DFT results

crystal & space group & method & computed energy gap [eV] \\
\hline
Rb3PaNp2Te6 & C2/m, No. 12 & hybrid DFT (HSE06) & 0.00 \\
CdSn2Br6 & R-3m & hybrid DFT (HSE06) & 2.78 \\